monoclinic HfO2 (P21/c, no. 14), Sc-W pair (Sc_Hf–W_Hf), charge -1, spin 1, about C1 symmetry, nucleus: Hf with 7 O at 2.05 to 2.25 Å, 3.41 Å from the atom with the most spin
functional: HSE06
net spin on the atom (in its Voronoi cell): 0.004 electrons
net d spin on the atom (in its PAW sphere): 0.003 electrons